crystal, symmetry, theory, high-frequency dielectric constant ε∞ (r2SCAN)
NaIOF4, I4, r2SCAN, 1.84
CsKTlAsS3, P1, r2SCAN, 4.66
TlPbCl3, Cmcm, r2SCAN, 4.25
GaPSeS3, P2_1/c, r2SCAN, 5.01
KGaSbH, P3m1, r2SCAN, 8.02
KNaRhH5, Cm, r2SCAN, 4.28
RbCuS, Cmcm, r2SCAN, 4.05
ScOCl, Pmmn, r2SCAN, 3.47
LiAlSe2, Pna2_1, r2SCAN, 4.55
BeAl2O4, R32, r2SCAN, 2.26
LaAcF6, P-6m2, r2SCAN, 2.68
KBe2(BO3)F2, R32, r2SCAN, 2.15
Ac3GaO6, P2_1/c, r2SCAN, 4.33
malayaite (CaSnSiO5), -, r2SCAN, 3.21
La2AlO3N, I4mm, r2SCAN, 5.42
Ag2GeS3, Cmc2_1, r2SCAN, 7.23
Li2CaSiO4, Pmn2_1, r2SCAN, 2.82
YZnPO, R-3m, r2SCAN, 7.64
Ba2Ag2Te3, R-3m, r2SCAN, 7.12
ZnHfN2, P3m1, r2SCAN, 7.47
Na2SrSnSe4, Fmm2, r2SCAN, 5.57
Sc2WO6, P2_12_12_1, r2SCAN, 4.87
KBaNbO4, Pnma, r2SCAN, 3.07
Cs3VO4, Imm2, r2SCAN, 3.04